formula  space group  functional  result  experiment
Bi₂ILuO₄  P4/mmm  r²SCAN  density 8.91 g/cm³; energy above competing phases -34 meV/atom; cohesive energy 4.72 eV/atom  -
thorium nitride bromide  P4/nmm  r²SCAN  density 8.02 g/cm³; cohesive energy 6.26 eV/atom  -
CaLa  P4/mmm  r²SCAN  density 3.70 g/cm³; energy above competing phases 117 meV/atom; cohesive energy 2.89 eV/atom; states at Fermi level 1.54 per eV per atom  -
NaO₆SbTe  Imma  r²SCAN  density 4.66 g/cm³; energy above competing phases 32 meV/atom; cohesive energy 3.98 eV/atom  -
layered perovskite KLaO₄Ti  -  r²SCAN  density 4.85 g/cm³; energy above competing phases -23 meV/atom; cohesive energy 6.24 eV/atom  -
strontium disulfide  I4/mcm  r²SCAN  density 3.49 g/cm³; energy above competing phases 22 meV/atom; cohesive energy 4.19 eV/atom  -
strontium germanate  Pm3̄m  r²SCAN  density 6.29 g/cm³; energy above competing phases 84 meV/atom; cohesive energy 5.28 eV/atom  SrGeO3 (triclinic, P-1): density = 4.47 g/cm³ (direct density measurement)
Mg₃Sc  Amm2  r²SCAN  density 2.11 g/cm³; energy above competing phases 32 meV/atom; cohesive energy 2.29 eV/atom; states at Fermi level 0.65 per eV per atom  -